1. Si(100)-(2×1):H with H–Si–Si–H dimers, surface Si atom (bonded to 3 Si, and to Mo of the adsorbate; 0.1 Å below the adsorbate-free surface's top heavy atom) beside the adsorbed product of the step Si-H* + MoO2Cl2 → Si-MoO2Cl* + HCl, areal coverage of 0.85 per square nanometer: r2SCAN on r2SCAN+rVV10 geometries (remark: the product may have lower forms) atoms-in-molecules (AIM) charge on Si in the ground state -0.19 e, q<sub>Bader</sub>(Si) with the core hole (hole charge included) -1.30 e
2. α-cristobalite SiO2(101) with 4.9 single silanols per nm², Si atom (in C4H12NSi; bonded to N and 2 C, and to O of the surface) of the adsorbed product of the step O-H* + SiMe2(NMe2)2 → O-SiMe2(NMe2)* + HNMe2, coverage 0.61 per nm²: r2SCAN on r2SCAN+rVV10 geometries (remark: the product may have lower forms) atoms-in-molecules (AIM) charge on Si in the ground state 2.97 e, q<sub>Bader</sub>(Si) with the core hole (hole charge included) 2.46 e, increase in the adsorbate's Bader electron population with the core hole (an overestimate of the charge transfer) 0.21